CaPdMnGe2 (space group I-4m2), (100) surface, 8.3 Å film by r²SCAN => mean nearest-neighbour (NN) spacing 2.600 Å, film thickness (nucleus to nucleus) 6.632 Å, smallest interatomic separation 2.453 Å
RuAl2(101) (space group I4/mmm), 8.8-Å-thick slab by r²SCAN (remark: doubtful) => work function φ 4.39 eV
La2AgAl7 (space group P-4m2), neutral La interstitial (La_i), 30-atom supercell, elemental reference states by r²SCAN => formation energy 3.89 eV
TiAu4 (space group C2/m), Ni-on-Au substitution (NiAu), 1 in every 24 substituted by PBEsol => energy of substitution -0.14 eV